{"compound": "glassy In2O3", "system": "O atom (neighbours In at 2.08 Å (which has 5 O), In at 2.16 Å (5 O), In at 2.23 Å (5 O), In at 2.24 Å (4 O); 2.61 Å from the defect) at an O vacancy (charge 0; the missing O was bonded to 4 In; nearest metals In at 1.7 Å, In at 2.0 Å, In at 2.3 Å, In at 2.7 Å and In at 3.4 Å), convolved with a 1 eV broadening function, energies calibrated on the observed peak of ZnO", "method": "r2SCAN with half a core hole", "remark": "such values missed their lab check; a learned potential made the glass", "onset of the O K-edge absorption (where the cross-section reaches 0.25 Mb) [eV]": 531.29, "centroid of the O K-edge absorption (over 528 to 548 eV) [eV]": 538.52, "peak energy of the O K-edge absorption (1st of 3 peaks) [eV]": 532.9, "peak energy of the O K-edge absorption (2nd of 3 peaks) [eV]": 539.7, "peak energy of the O K-edge absorption (3rd of 3 peaks) [eV]": 545.3}
{"compound": "C_Si near the nitrided SiO2/4H-SiC(11-20) interface", "system": "0.9 Å into the 4H-SiC from interface 1, at a site bonded to 1 C + 2 N + 1 O", "method": "HSE06 hybrid DFT", "remark": "one site in one model; one charge is only metastable; this method missed its lab check; includes rebonding", "vertical level above valence band of 4H-SiC (charge -1 to 0) [eV]": 2.22, "relaxation energy after the vertical transition (charge -1 to 0) [eV]": 1.19, "mass-weighted displacement ΔQ between the charge states (0/-1) [amu^½ Å]": 4.7}